Simulation summary

We ran MACE-MPA-0 (machine-learned potential) on Al₂LuYO₆ (space group P-3m1) and found that its Hill shear modulus is 84.76 GPa, its isotropic Young's modulus in the Voigt–Reuss–Hill (VRH) scheme is 218.4 GPa, its c11 is 241.6 GPa, its c12 is 115.8 GPa, its c13 is 142.1 GPa and its c33 is 273.9 GPa.